Calculated properties

(2×1)-reconstructed Ge(100) surface with each dimer atom capped by one H, surface Ge atom (bonded to 3 Ge, and to Ru of the adsorbate; 1.2 Å below the adsorbate-free surface's top heavy atom; one of 2 alike) beside reacted RuO4 (split into GeHO3Ru (with GeH from the slab, on Ge) and O (on Ge)), at a coverage of 0.78/nm²
functional: r2SCAN ΔSCF on r2SCAN+rVV10 geometries
remark: its lab check passed, but had no case like this; a 3p hole stands in for the 3d one; other products may be lower
binding energy Eb of the germanium 3d5/2 level with respect to the vacuum level of the surface without adsorbates (calibrated to one measured line): 33.59 eV
Ge 3d5/2 relative binding energy (substrate line set to zero): -0.06 eV
Ge 3d5/2 XPS shift due to initial-state effects, measured from the substrate's own peak: -0.01 eV
Ge 3d5/2 core-level shift from the substrate line (final-state part only): -0.05 eV